Calculated properties

compound	symmetry	measured	method	result
BaMnF$_{4}$	#36	density = 4.66 g/cm³ (single crystal, X-ray density, single-crystal X-ray diffraction)	r²SCAN+rVV10	density 4.79 g/cm³; energy above competing phases -1 meV/atom; cohesive energy 5.12 eV/atom
LiNbO2	P63/mmc	-	an optimally tuned hybrid with spin-orbit coupling	computed band gap 2.4 eV
KSrBi	#129	-	PBE	magnetic moment 0.0 μB/atom
InPF$_{6}$	#166	-	r2SCAN	electronic permittivity by r2SCAN 2.37